formula	system	functional	remark	result
Ge(100)(2×1)-H (one H atop each dimer atom) with 0.8 Cl per nm² substituted for H	reaction H(surface) + HCl(g) → Cl(surface) + H2(g), 1.28 nm² surface cell	RPBE//r2SCAN+rVV10	r2SCAN+rVV10 missed its lab check on metals	mean differential reaction energy over the range from zero to this coverage -0.52 eV
initially bare Au(100), after adsorbing 5.9 H per nm²	reaction 1/2 H2(g) → H(surface), 1.34 nm² cell	rev-vdW-DF2//r2SCAN+rVV10	r2SCAN+rVV10 missed its lab check	mean differential reaction energy over the range from zero to this coverage 0.07 eV; mean energy of reaction for raising the coverage from 3.0 per nm² to this value 0.07 eV
α-quartz SiO$_{2}$(0001) carrying 9.7 F/nm², where 4.2 O/nm² were each replaced by 2 F	reaction O(surface) + F2(g) → 2 F(surface) + 1/2 O2(g), 1.44 nm² surface cell	RPBE//r2SCAN+rVV10	not checked against measurements	mean differential reaction energy over the range from zero to this coverage -3.73 eV
initially bare Si(100), with buckled dimers (p(2×2)), after adsorbing 3.4 S per nm²	reaction 1/2 S2(g) → S(surface), 1.18 nm² cell	rev-vdW-DF2//r2SCAN+rVV10	r2SCAN+rVV10 missed its lab check on metals; a rebuilt layer, which a real surface needn't reach	mean differential reaction energy over the range from zero to this coverage -2.34 eV; mean energy of reaction for raising the coverage from 1.7 per nm² to this value -2.35 eV
bare Ta(110) following oxygen adsorption, 4.3 × 10¹⁴ cm⁻² O added	reaction O(g) → O(surface), 0.92 nm² surface cell	RPBE//r2SCAN+rVV10	r2SCAN+rVV10 missed its lab check	mean differential reaction energy over the range from zero to this coverage -7.52 eV
initially bare Rh(111), after adsorbing 1.3 Cl per nm²	reaction Cl(g) → Cl(surface), 0.75 nm² cell	rev-vdW-DF2//r2SCAN+rVV10	r2SCAN+rVV10 missed its lab check; its electronic state is in doubt; r2SCAN+rVV10's magnetism here may be an artefact	mean differential reaction energy over the range from zero to this coverage -3.59 eV
initially bare 4H-SiC(11-20), after adsorbing 0.9 S per nm²	reaction H2S(g) → S(surface) + H2(g), 1.07 nm² cell	rev-vdW-DF2//r2SCAN+rVV10	r2SCAN+rVV10 missed its lab check on metals	mean differential reaction energy over the range from zero to this coverage -1.42 eV
GaN(0001) after 1.9 HF per nm² adsorb on a surface having three Ga–OH and one Ga–H$_{2}$O per four top-layer Ga atoms	reaction HF(g) → HF(surface, split or whole), 1.05 nm² surface cell	r2SCAN+rVV10	not checked against measurements; a rebuilt layer, which a real surface needn't reach; the polar slab has an unscreened field; the starting surface has a lower form	mean differential reaction energy over the range from zero to this coverage -1.65 eV; mean energy of reaction for raising the coverage from 1.0 per nm² to this value -1.20 eV
diamond(111), with one H on each top C atom, after adsorbing 18.3 O per nm²	reaction O(g) → O(surface), 0.88 nm² surface cell	RPBE//r2SCAN+rVV10	r2SCAN+rVV10 missed its lab check on metals	mean differential reaction energy over the range from zero to this coverage -3.82 eV
CoSi$_{2}$(111) with Si–Co–Si trilayer termination and 0.9 O atoms nm⁻² adsorbed on the initially clean surface	reaction 1/2 O2(g) → O(surface), 1.10 nm² surface cell	rev-vdW-DF2//r2SCAN+rVV10	not checked against measurements	mean differential reaction energy over the range from zero to this coverage -2.59 eV
rearranged form of bare C54-TiSi$_{2}$(001), after adsorbing 0.6 S per nm²	reaction S(g) → S(surface), 1.57 nm² surface cell	r2SCAN+rVV10	not checked against measurements; a rebuilt layer, which a real surface needn't reach	mean differential reaction energy over the range from zero to this coverage -5.43 eV
bare Ag(111) following bromine adsorption, 4.6 × 10¹⁴ cm⁻² Br added	reaction HBr(g) → Br(surface) + 1/2 H2(g), 0.86 nm² surface cell	RPBE//r2SCAN+rVV10	r2SCAN+rVV10 missed its lab check	mean differential reaction energy over the range from zero to this coverage -0.69 eV
OH-terminated MgO(111) (initial bridging hydroxyl density 13.1 nm⁻²) with 1.1 OH/nm² exchanged for F	reaction OH(surface) + 1/2 F2(g) → F(surface) + 1/2 O2(g) + 1/2 H2(g), 0.92 nm² surface cell	r2SCAN+rVV10	not checked against measurements	mean differential reaction energy over the range from zero to this coverage -1.26 eV
rutile SnO$_{2}$ with 3.1 substitutions per nm² (2 Br for one O) on its originally clean (110) facet	reaction O(surface) + Br2(g) → 2 Br(surface) + 1/2 O2(g), 1.29 nm² surface cell	HSE06//r2SCAN+rVV10	not checked against measurements; sensitive to the slab's thickness	mean differential reaction energy over the range from zero to this coverage -0.29 eV
(010)-oriented NiSi (Pnma axes, b shortest) with 14.2 nitrogen atoms per square nanometer adsorbed on its previously bare surface	reaction N(g) → N(surface), 1.13 nm² surface cell	RPBE//r2SCAN+rVV10	not checked against measurements; a rebuilt layer, which a real surface needn't reach; the starting surface has a lower form	mean differential reaction energy over the range from zero to this coverage -5.36 eV
asymmetric-dimer Si$_{0.5}$Ge$_{0.5}$(100)-p(2×2) dosed from the pristine state to 3.3 adsorbed O per nm²	reaction H2O(g) → O(surface) + H2(g), 1.23 nm² surface cell	RPBE//r2SCAN+rVV10	r2SCAN+rVV10 missed its lab check on metals; a rebuilt layer, which a real surface needn't reach; one random arrangement of the alloy	mean differential reaction energy over the range from zero to this coverage -0.93 eV
bare Ir(111) following oxygen adsorption, 11.8 × 10¹⁴ cm⁻² O added	reaction O(g) → O(surface), 0.76 nm² surface cell	r2SCAN+rVV10	this method missed its lab check; a rebuilt layer, which a real surface needn't reach	mean differential reaction energy over the range from zero to this coverage -4.35 eV
HBr/GaAs(110) (6.7 molecules nm⁻² adsorbed on the clean surface)	reaction HBr(g) → HBr(surface, split or whole), 1.35 nm² surface cell	rev-vdW-DF2//r2SCAN+rVV10	r2SCAN+rVV10 missed its lab check on metals; a rebuilt layer, which a real surface needn't reach	mean differential reaction energy over the range from zero to this coverage -1.02 eV; mean energy of reaction for raising the coverage from 4.4 per nm² to this value -0.29 eV
reconstructed fluorinated h-La$_{2}$O$_{3}$(0001) with F, after substitution of 3.3 O nm⁻² by 2 F apiece	reaction O(surface) + F2(g) → 2 F(surface) + 1/2 O2(g), 1.20 nm² surface cell	RPBE//r2SCAN+rVV10	not checked against measurements; a rebuilt layer, which a real surface needn't reach; the slab may be too thin	mean differential reaction energy over the range from zero to this coverage -4.70 eV
β-Si$_{3}$N$_{4}$(0001) (6.0 OH/nm², 6.0 NH/nm²) after Br substitution of 2.0 OH/nm²	reaction OH(surface) + 1/2 Br2(g) → Br(surface) + 1/2 O2(g) + 1/2 H2(g), 1.50 nm² surface cell	rev-vdW-DF2//r2SCAN+rVV10	not checked against measurements; the starting surface has a lower form	mean differential reaction energy over the range from zero to this coverage 2.29 eV
bare Co(0001) following chlorine adsorption, 4.8 × 10¹⁴ cm⁻² Cl added	reaction Cl(g) → Cl(surface), 0.63 nm² surface cell	RPBE//r2SCAN+rVV10	r2SCAN+rVV10 missed its lab check	mean differential reaction energy over the range from zero to this coverage -3.15 eV
bare tetragonal SrTiO$_{3}$(001), SrO-ended, after 0.8 O per nm² were each replaced by 2 Cl	reaction O(surface) + Cl2(g) → 2 Cl(surface) + 1/2 O2(g), 1.21 nm² surface cell	HSE06//r2SCAN+rVV10	not checked against measurements	mean differential reaction energy over the range from zero to this coverage -2.90 eV
S-adsorbed TiN(100) (θ = 8.4 S/nm², initially adsorbate-free surface)	reaction S(g) → S(surface), 0.71 nm² surface cell	r2SCAN+rVV10	not checked against measurements; a rebuilt layer, which a real surface needn't reach; the slab may be too thin	mean differential reaction energy over the range from zero to this coverage -3.83 eV
hydroxylated bixbyite Y$_{2}$O$_{3}$(111) (3.1 bridging OH nm⁻²) after exchange of 3.1 OH nm⁻² for Br	reaction OH(surface) + 1/2 Br2(g) → Br(surface) + 1/2 O2(g) + 1/2 H2(g), 1.94 nm² surface cell	rev-vdW-DF2//r2SCAN+rVV10	not checked against measurements	mean differential reaction energy over the range from zero to this coverage 1.32 eV